Computed values

With a mean-field microkinetic model on optB88-vdW//rev-vdW-DF2 (worse than guessing on published processes), we obtain for thermal ALD of CuAl2 on Al/Cu-terminated θ-CuAl2(101) from Cu(P(CH3)3)(acac), then Al(CH3)3 (doses: 10 Pa for 2 s then 100 Pa for 10 s, with 5 s purges, acac: acetylacetonate) (remark: this model missed its lab check; growth from the precursor alone may be false; the precursor already loosens a ligand as it lands; the model has no sink for the precursor's carbon, so any that stays limits growth; saturation is unsure, as dense layers rebuild the surface; growth, with solid C favoured; the co-reactant alone keeps depositing its own metal) a net per-cycle Al growth at 400 °C of 2.9 atoms/nm² and a net per-cycle Cu growth at 400 °C of 0.99 atoms/nm².
With a mean-field microkinetic model on RPBE//rev-vdW-DF2 (worse than guessing on published processes), we obtain for NiAl thermal ALD (Ni(CO)4/purge/Al(N(CH3)2)3/purge/H2/purge) on the Al-terminated (100) surface of NiAl (doses: 10 Pa for 2 s then 100 Pa for 10 s then 100 Pa for 10 s, with 5 s purges) (remark: this model missed its lab check; growth from the precursor alone may be false; the model has no sink for the precursor's carbon, so any that stays limits growth; saturation is unsure, as dense layers rebuild the surface; no growth of NiAl, with solid C favoured; that may be false, as this functional puts deposition too far uphill) a net per-cycle Al growth at 200 °C of 0.11 atoms/nm² and a net per-cycle Ni growth at 200 °C of 0.070 atoms/nm².